As on Se's site in free-standing monolayer 1T-ZrSe2 was studied in HSE06 hybrid DFT, where its most stable charge state for E_F at midgap equals -1 e, its maximum stable charge state equals 1 e and its q_min (stable charge states) equals -1 e.